DFT results

formula	symmetry	case	theory	remark	result	experiment
C4H11NO2Te	Pmn21	at 6 GPa	r2SCAN+D3(BJ)	without LO-TO splitting	highest optical phonon frequency at Γ 3403 cm^-1	-
PdSnS	Pca21	-	DFT-PBEsol	without LO-TO splitting	highest optical phonon frequency at Γ 313 cm^-1	-
Rh4Ni3	Cm	-	DFT-r2SCAN	-	minimum first-shell coordination distance d_min of Ni 2.538 angstrom; longest Ni–X distance (X = first-shell neighbor) 2.692 angstrom	-
Nb8Re	I4/mmm	-	PET-OMat-S (machine-learned potential)	-	volume 17.9 A^3/atom	-
Hf5Ru3	P4/mmm	-	r2SCAN-L	-	volume 18.1 A^3/atom	-
PbSi3C2Ge2	Cm	at 1.5 GPa	DFT-r2SCAN	-	N(E) within ~0.2 eV of E_F 0.231 states/eV per atom	-
C18H10S4	P-1	-	r2SCAN+rVV10	-	calculated E_g 1.09 eV	-
V2CoNiSi2	P-4m2	-1% equibiaxial strain in (001)	DFT-PBEsol	-	lattice constant a 3.779 angstrom; lattice constant c 5.450 angstrom; density ρ 5.882 g/cc; mean nearest-neighbour distance 2.312 angstrom; minimum first-shell coordination distance d_min of Co 2.302 angstrom; longest Co–X distance (X = first-shell neighbor) 2.337 angstrom	-
NpS	Pm-3m	-	DFT-HSE06	-	N(E) within ~0.2 eV of E_F 1.232 states/eV per atom; spin polarization near the Fermi level 93.61 %; largest local magnetic moment (spin contribution) 4.119 μ_B	NpS (Fm-3m): ordered moment 0.9 μB (for Np, 4.2 K)
BaPbAu2As2	P-3m1	-	PET-OMat-S (machine-learned potential)	-	minimum optical phonon frequency ω_min at the Γ point (imaginary modes negative) 37.07 cm^-1	-
ordered In0.6Ga0.4As0.6Sb0.4	Imm2	-1.5% [010] uniaxial strain	DFT-r2SCAN	-	longest Ga–X distance (X = first-shell neighbor) 2.634 angstrom; ⟨ε_⊥⟩ 0.400 %	-
Ti3NbCN3	Amm2	-	DFT-PBEsol	-	N(E) within ~0.2 eV of E_F 0.349 states/eV per atom; arithmetic mean of the Voigt and Reuss shear moduli 196.3 GPa; Hill Young's modulus E_H 483.3 GPa; Voigt-Reuss-Hill Poisson ratio ν_VRH 0.231; aggregate compressional wave velocity V_P 9.528 km s⁻¹; transverse wave speed c_T in a polycrystalline solid 5.636 km s⁻¹	-